Calculated properties

[derived from r2SCAN and from AFQMC on cohesion (with the RPA's size correction)] Na2ZnS2 [Ibam]: cohesive energy by AFQMC per volume = 0.1496 eV/Å³
[derived from r2SCAN and from AFQMC on cohesion (with the RPA's size correction)] rhombohedral Ba2Mg(BO3)2 [R-3m, no. 166]: cohesive energy by AFQMC per volume = 0.494 eV/Å³
[derived from r2SCAN and from AFQMC on cohesion (with the RPA's size correction)] tetragonal NaZnP [P4/nmm, no. 129]: cohesive energy by AFQMC per volume = 0.1334 eV/Å³
[derived from r2SCAN and from AFQMC on cohesion (with the RPA's size correction)] cubic LiSiB [F-43m, no. 216]: cohesive energy by AFQMC per volume = 0.414 eV/Å³
[derived from r2SCAN and from AFQMC on cohesion (with the RPA's size correction)] tetragonal ZnAlBS4 [I-4, no. 82]: cohesive energy by AFQMC per volume = 0.226 eV/Å³
[derived from r2SCAN and from AFQMC on cohesion (with the RPA's size correction)] CaC2 [I4/mmm]: cohesive energy by AFQMC per volume = 0.3643 eV/Å³
[derived from r2SCAN and from AFQMC on cohesion (with the RPA's size correction)] Sr2PtO3 [Immm]: cohesive energy by AFQMC per volume = 0.339 eV/Å³
[derived from r2SCAN and from AFQMC on cohesion (with the RPA's size correction)] tetragonal BeCdSi2P4 [I-42m, no. 121]: cohesive energy by AFQMC per volume = 0.2049 eV/Å³
[derived from r2SCAN and from AFQMC on cohesion (with the RPA's size correction)] chalcopyrite-type ZnGeP2: cohesive energy by AFQMC per volume = 0.1698 eV/Å³
[derived from r2SCAN and from AFQMC on cohesion (with the RPA's size correction)] scheelite-type ZrSiO4: cohesive energy by AFQMC per volume = 0.7148 eV/Å³
[derived from r2SCAN and from AFQMC on cohesion (with the RPA's size correction)] LiBC [P63/mmc]: cohesive energy by AFQMC per volume = 0.7235 eV/Å³
[derived from r2SCAN and from AFQMC on cohesion (with the RPA's size correction)] tetragonal Ca2ZnN2 [I4/mmm, no. 139]: cohesive energy by AFQMC per volume = 0.2332 eV/Å³
[derived from r2SCAN and from AFQMC on cohesion (with the RPA's size correction)] tetragonal ZnBeSi2N4 [I-4, no. 82]: cohesive energy by AFQMC per volume = 0.5789 eV/Å³
[derived from r2SCAN and from AFQMC on cohesion (with the RPA's size correction)] thortveitite-type Mg2P2O7: cohesive energy by AFQMC per volume = 0.5129 eV/Å³
[derived from r2SCAN and from AFQMC on cohesion (with the RPA's size correction)] trigonal Na2Pb2Ge2O7 [P-3, no. 147]: cohesive energy by AFQMC per volume = 0.2973 eV/Å³
[derived from r2SCAN and from AFQMC on cohesion (with the RPA's size correction)] MgGeAs2 [I-42d]: cohesive energy by AFQMC per volume = 0.1306 eV/Å³
[derived from r2SCAN and from AFQMC on cohesion (with the RPA's size correction)] tetragonal CuAl3P2Se2 [P-4m2, no. 115]: cohesive energy by AFQMC per volume = 0.1954 eV/Å³
[derived from r2SCAN and from AFQMC on cohesion (with the RPA's size correction)] monoclinic Rb2SiS3 [C2/m, no. 12]: cohesive energy by AFQMC per volume = 0.1297 eV/Å³
[derived from r2SCAN and from AFQMC on cohesion (with the RPA's size correction)] hexagonal WN2 [P6422, no. 181]: cohesive energy by AFQMC per volume = 0.2997 eV/Å³
[derived from r2SCAN and from AFQMC on cohesion (with the RPA's size correction)] Mg2Si2AsP3 [C2]: cohesive energy by AFQMC per volume = 0.1753 eV/Å³
[derived from r2SCAN and from AFQMC on cohesion (with the RPA's size correction)] xenotime YPO4 [I41/amd]: cohesive energy by AFQMC per volume = 0.5416 eV/Å³
[derived from r2SCAN and from AFQMC on cohesion (with the RPA's size correction)] monoclinic Sc2Ti2O7 [C2/m, no. 12]: cohesive energy by AFQMC per volume = 0.5217 eV/Å³
[derived from r2SCAN and from AFQMC on cohesion (with the RPA's size correction)] trigonal AlSiCN [P3m1, no. 156]: cohesive energy by AFQMC per volume = 0.59 eV/Å³
[derived from r2SCAN and from AFQMC on cohesion (with the RPA's size correction)] thortveitite-type Ca2As2O7: cohesive energy by AFQMC per volume = 0.3444 eV/Å³